| formula | space group | system | functional | result | observed |
|---|---|---|---|---|---|
| BaCdSi | I41md | - | r2SCAN | calculated density 5.18 g/cm^3; formation energy ΔE$_{cp}$ relative to the most competing phases 67 meV atom⁻¹; cohesion energy 2.97 eV atom⁻¹; density of states at the Fermi energy 0.33 per eV per atom | - |
| Sr$_2$CuBS$_4$ | No. 70 | - | PBE | calculated density 3.70 g/cm^3; cohesion energy 4.31 eV atom⁻¹ | - |
| Li3Ni3FeO8 | C2/m | - | r²SCAN+U | calculated density 4.65 g/cm^3; formation energy ΔE$_{cp}$ relative to the most competing phases 36 meV atom⁻¹ | - |
| Sb$_2$OSe$_2$ | No. 12 | - | vdW-DF-cx | calculated density 5.98 g/cm^3; formation energy ΔE$_{cp}$ relative to the most competing phases 10 meV atom⁻¹ | - |
| A-type praseodymium(III) oxide | - | - | r2SCAN | calculated density 6.88 g/cm^3; formation energy ΔE$_{cp}$ relative to the most competing phases -446 meV atom⁻¹ | density 7.07 g/cm³ (hexagonal) |
| K$_2$PdSb$_2$ | No. 63 | spin-paired calculation | r2SCAN | calculated density 4.30 g/cm^3; cohesion energy 2.77 eV atom⁻¹ | - |
| Sr$_2$CrO$_3$ | No. 44 | - | r²SCAN+U | calculated density 5.12 g/cm^3; formation energy ΔE$_{cp}$ relative to the most competing phases 18 meV atom⁻¹ | - |
| MgV$_8$O$_9$ | No. 59 | - | r2SCAN | calculated density 5.45 g/cm^3 | - |